Simulation summary

compound, symmetry, case, functional, remark, E_f [eV atom⁻¹], observed
N2Sn2TiY3, #156, -, PBEsol, -, -1.22, -
AuCu2La, #63, -, r2SCAN, -, -0.41, -
Ba4Zn6TlInSn8, I-42m, -, rev-vdW-DF2, doubtful: it includes the strain energy of another functional's geometry, -0.37, -
PbRh4Sc2Zn, #166, -, LDA, doubtful: it includes the strain energy of another functional's geometry, -0.72, -
Sc3Co2Zn, P4/mmm, spins ferromagnetic, AM05, doubtful: it includes the strain energy of another functional's geometry, -0.35, -
pyrite-type O2Si, #205, -, r²SCAN+D3(BJ), doubtful: it includes the strain energy of another functional's geometry, -2.48, "O2Si (c II, P3121): formation enthalpy -910.7 kJ/mol (298.15 K, crystalline form stable below 848 K)"
Rb2Sb2Se3Te, #1, -, SCAN, doubtful: it includes the strain energy of another functional's geometry, -0.70, -
BInPSb, #17, -, r2SCAN, -, 0.22, -
Co2Cu3Mo3, #155, -, HSE06, "doubtful: a missing or small moment may come from starting with too little spin, or none", 0.68, -
BaC4O4, #141, -, r2SCAN, -, -1.29, -
CdCrRh2, #123, -, PBEsol, -, -0.10, -
CSc2SiY, #123, -, WC, doubtful: it includes the strain energy of another functional's geometry, -0.67, -